Computed values

When a native N interstitial ($\mathrm{N_{i}}$) in β-silicon nitride (total spin moment of 1 μB in the -2 charge state and 0 μB in the -3 charge state, with a metastable structure in the -2 charge state) is calculated with r²SCAN (remark: one charge is never the lowest (negative U); an unsure charge correction; such values missed their lab check), the effective phonon energy (charge -2, along the -2/-3 configuration coordinate) is 48 meV, the relaxation energy (charge -3, from the geometry of charge -2) is 0.88 eV, the Huang Rhys factor (charge -3, from the geometry of charge -2) is 14, the effective phonon energy (charge -3, along the -2/-3 configuration coordinate) is 56 meV and the emission width at 0 K (electron capture at charge -2) is 0.61 eV.

We ran HISS on Na replacing Hf ($\mathrm{Na_{Hf}}$) in baddeleyite-type hafnia (total spin moment of 3 μB in the +2 charge state and 2 μB in the +1 charge state) (remark: the spin is unsure; the same atoms are lower as another defect; such values missed their lab check) and found that its effective phonon energy (charge +2, along the +2/+1 configuration coordinate) is 27 meV, its relaxation energy (charge +1, from the geometry of charge +2) is 1.50 eV, its Huang Rhys factor (charge +1, from the geometry of charge +2) is 45, its effective phonon energy (charge +1, along the +2/+1 configuration coordinate) is 29 meV and its emission width at 0 K (electron capture at charge +2) is 0.57 eV.